{"compound": "bare Cu(111) versus methylated amorphous SiO2 (SiOCH model) with 2.8 Si-CH3 per nm² and 1.4 OH per nm²", "system": "initial uptake of RuO4 after the inhibitor methanethiol (100 Pa; a full layer wherever it stays), precursor at 10 Pa", "method": "transition-state theory on r²SCAN+rVV10 (no better than guessing on published processes)", "remark": "this method missed its lab check on sticking probabilities; first steps on ideal surfaces, not a film's selectivity; one patch of a glass that a learned potential made; the slab may have a lower form; this approach missed its lab check on selectivity", "log10 of the relative uptake rate on Cu(111) versus SiOCH at 150 °C": 13.2}